Calculated properties

According to r2SCAN+rVV10, C13H15NOS2 in P2_1, #4 has an energy of formation of -0.11 eV per atom.

At the r²SCAN level, ZrMnRu2 in P4/mmm, #123 shows an energy of formation of -0.41 eV per atom.

According to r²SCAN, La2AgAl3 in Fmmm, #69 has an energy of formation of -0.45 eV per atom.

According to r²SCAN, Cs3Pb2MgF9 in P-3m1, #164 has an energy of formation of -2.98 eV per atom.

According to r²SCAN, Ba3SbO6 in P21/c has an energy of formation of -2.40 eV per atom.

According to r²SCAN, La2MnIr3Ge4 in P-4m2, #115 has an energy of formation of -0.79 eV per atom.

According to r²SCAN, Ca2RuPdSn4 in Amm2, #38 has an energy of formation of -0.56 eV per atom.

At the r2SCAN+rVV10 level, Rb6Br5 in C2/m shows an energy of formation of -1.77 eV per atom.

According to r²SCAN, V2WB6 in P6/mmm has an energy of formation of -0.55 eV per atom.

According to r2SCAN+U, Mg2Cr3O8 in P6_3mc, #186 has an energy of formation of -2.36 eV per atom.

According to r²SCAN, Ti6NiGa2 in P-62m has an energy of formation of -0.40 eV per atom.

At the r²SCAN level, BaCu2Zn in R3m, #160 shows an energy of formation of -0.11 eV per atom.

According to r2SCAN+rVV10, C5H8AgBrN2 in C2/m has an energy of formation of -0.09 eV per atom.

At the r2SCAN+rVV10 level, Nb5S8 in P312, #149 shows an energy of formation of -1.33 eV per atom.

At the r2SCAN+rVV10 level, Sn4Bi2P in R-3m, #166 shows an energy of formation of 0.07 eV per atom.

According to r2SCAN+rVV10, TaPCl10 in P-1, #2 has an energy of formation of -1.29 eV per atom.

At the r²SCAN level, Ba2PdZn3Ga4 in P-4m2, #115 shows an energy of formation of -0.45 eV per atom.

According to r2SCAN+rVV10, KAgPuBr5 in C2/c, #15 has an energy of formation of -1.53 eV per atom.

According to r2SCAN+rVV10, C7H17NaO10 in P2_1, #4 has an energy of formation of -0.80 eV per atom.

According to r²SCAN, LiCe2GaS5 in Cmc2_1, #36 has an energy of formation of -1.84 eV per atom.

At the r²SCAN level, Ag5Au6Bi in Immm, #71 shows an energy of formation of -0.02 eV per atom.

According to r²SCAN, NdPt2B in P6_222, #180 has an energy of formation of -1.03 eV per atom.

At the r2SCAN+rVV10 level, C14H15BrO4S in P-1, #2 shows an energy of formation of -0.23 eV per atom.

According to r2SCAN+U, Ba2CuO2F2 in I4/mmm, #139 has an energy of formation of -2.82 eV per atom.

At the r²SCAN level, SrCdZnO3 in P2_1/m, #11 shows an energy of formation of -1.93 eV per atom.

At the r²SCAN level, Rh2AuAl8 in C2/m shows an energy of formation of -0.53 eV per atom.

At the r²SCAN level, Zr3Ni6Zn2 in Im-3m shows an energy of formation of -0.43 eV per atom.

At the r²SCAN level, Ca2FePt4Ge3 in P-4m2, #115 shows an energy of formation of -0.76 eV per atom.

According to r²SCAN, DyRuB2 in Pnma, #62 has an energy of formation of -0.68 eV per atom.

At the r²SCAN level, ZnIn14Sn in P4/mmm, #123 shows an energy of formation of 0.04 eV per atom.

According to r²SCAN, Ba12Pd6In in Im-3 has an energy of formation of -0.45 eV per atom.

According to r²SCAN, Mg2PtAu in P4/mmm, #123 has an energy of formation of -0.74 eV per atom.